Within ωB97M-V//r2SCAN+rVV10, the etch reaction ZrF4(s) + 4 CH4(g) → Zr(CH3)4(g) + 4 HF(g) of ZrF$_4$(s) in C2/c (remark: only r2SCAN+rVV10 has a lab check's verdict) is found to have a total reaction energy per atom removed of 12.45 eV.